PBEsol run on CdCsP (#129) finished: θD from the mean sound velocity = 187.7 K
PBEsol run on Sc2GaN3 (P21/m) finished: θD from the mean sound velocity = 713.3 K
PBEsol run on Pb2CdSSe2 (P-3m1) finished: θD from the mean sound velocity = 201.4 K
PBEsol run on AgLi4NI2 (#71) finished: θD from the mean sound velocity = 225.4 K
HSE06 run on Ga2ZnZr (#123) finished: θD from the mean sound velocity = 406.6 K
PBEsol run on ZnRh2Ca2 (#71) finished: θD from the mean sound velocity = 283.0 K
PBEsol run on ZnCa3O4 (#6) finished: θD from the mean sound velocity = 405.5 K
PBEsol run on MgSrNI (#186) finished: θD from the mean sound velocity = 278.1 K
PET-OMat-S (machine-learned potential) run on In4PAsSb2 (Pmm2) finished: θD from the mean sound velocity = 211.9 K
r2SCAN run on Mg4GeS5 (I4) finished: θD from the mean sound velocity = 515.5 K
PBEsol run on SnPd2Ca (#166) finished: θD from the mean sound velocity = 243.6 K
PBEsol run on Ga2Ni2RuCuMo2 (#21) finished: θD from the mean sound velocity = 324.5 K
PET-OMat-S (machine-learned potential) run on CdAu2GeS3Te (#8) finished: θD from the mean sound velocity = 132.9 K
PBEsol run on MgGeP2O8 (#12) finished: θD from the mean sound velocity = 652.4 K
SevenNet-0 (machine-learned potential) run on AlNbZrC (#164) finished: θD from the mean sound velocity = 385.1 K
PBEsol run on Al2InGaO6 (#164) finished: θD from the mean sound velocity = 638.5 K
PBEsol run on VNbTaSi6 (#3) finished: θD from the mean sound velocity = 650.7 K
PBEsol run on AlLiNa2I4 (#139) finished: θD from the mean sound velocity = 165.5 K
PBEsol run on PdPtRu2 (#123) finished: θD from the mean sound velocity = 428.6 K
PBEsol run on RuCu (I41/amd) finished: θD from the mean sound velocity = 401.6 K
PBEsol run on TlSrSCl (R3m) finished: θD from the mean sound velocity = 157.3 K
PET-OMAD-S (machine-learned potential) run on Al2B3N4P (#44) finished: θD from the mean sound velocity = 1106 K
PBEsol run on PdTiS2 (#187) finished: θD from the mean sound velocity = 338.1 K
HISS run on HgCd3SeTe3 (#160) finished: θD from the mean sound velocity = 169.6 K